First-principles data

| Crystal | Space group | Case | Theory | DOS near E_F (about ±0.4 eV) [states/eV per atom] |
|---|---|---|---|---|
| C5Ti4Zr2 | #166 | neutral carbon monovacancy (5-fold site), 33-atom supercell | r²SCAN | 0.557 |